At the r2SCAN meta-GGA level, Li_Ti at the unstable stacking fault along the 1/3[-12-10] slip path on (10-10) in Ti (titanium) (P63/mmc, hexagonal) (remark: not checked against measurements; this method probably overstates the magnetism) shows a segregation energy at the site closest to the fault plane (negative = bound) of 0.021 eV and a segregation energy at the lowest-energy site near the fault (negative = bound) of -0.169 eV.